First-principles data

Crystal & Symmetry & System & Theory & Result \\
\hline
tetragonal potassium lanthanum titanium oxide KLaTi2O6 & P4/mmm, tetragonal & +1.5% (100) biaxial strain & GGA-PBE & theoretical smallest valence-to-conduction band gap at the same k-point 2.040 eV \\
orthorhombic niobium vanadium oxide NbVO5 & Pnma, orthorhombic & ε_biax = +3.6% in the (001) plane, all other strains zero & GGA-PBEsol & mean NN distance 1.789 Å; shortest V nearest-neighbour distance 1.697 Å; distance from vanadium to the furthest atom in its first coordination sphere 1.807 Å \\